coincidence interface of Ir(111) with N-terminated wurtzite AlN(000-1), 4:3 supercell match, relative rotation 30°, with the strain (1% and 1%) applied to AlN
functional: DFT (PBEsol)
remark: not checked against measurements; an idealized interface; its electronic or magnetic state is unsure
work of cleaving inside the Ir, leaving its interfacial layer attached: 5.41 J/m²

coherent interface of Ir(111) with Ru(0001), near-coincidence match 1:1, rotated through 0°, Ru layer strained in plane by 0.5% and 0.5%
functional: r2SCAN meta-GGA
remark: not checked against measurements; an idealized interface
work of cleaving inside the Ir, leaving its interfacial layer attached: 4.76 J/m²

coincidence interface of Ir(111) with TiN(001), 16:11 supercell match, relative rotation 4.3°, with the strain (3.6% and 0.3%) applied to TiN
functional: r2SCAN meta-GGA
remark: not checked against measurements; an idealized interface; the partner is strained, as a thick film wouldn't be; a lower structure may exist
work of cleaving inside the Ir, leaving its interfacial layer attached: 4.03 J/m²